{"formula": "SiO2 on the polar faces of GaN", "case": "Si atom (bonded to 3 O at 1.62 to 1.65 Å and 1 Ga at 2.49 Å; 2.9 Å from the defect's centre; 1.7 Å into the amorphous SiO2 from the interface at the Ga face (0001) of GaN) at an O vacancy with added H (charge -1; 0.9 Å into the amorphous SiO2 from the interface at the Ga face (0001) of GaN) in a stack", "xc": "HSE06 hybrid DFT", "remark": "one small model of the interface; atoms move off their sites", "ground-state Si partial charge from intrinsic atomic orbitals [e]": 1.44}